Simulation summary

Formula & Symmetry & System & Theory & Calculated electronic band gap [eV] \\
\hline
Ru$_{3}$CuGa$_{4}$ & R-3m & pressure: 4 GPa & GGA-PBEsol & 0.00 \\